{"formula": "LuNaO2", "sg": "R-3m", "xc": "DFT-r2SCAN", "crystal density [g cm⁻³]": 7.31, "E_hull (compound itself excluded from the hull) [meV/atom]": -141, "cohesive energy of the solid [eV atom⁻¹]": 5.83}
{"formula": "Ga2Be4Th5Ge2Si3", "sg": "P3m1", "xc": "DFT-r2SCAN", "crystal density [g cm⁻³]": 8.06, "E_hull (compound itself excluded from the hull) [meV/atom]": 35, "cohesive energy of the solid [eV atom⁻¹]": 5.15, "total DOS at the Fermi energy [per eV per atom]": 0.22}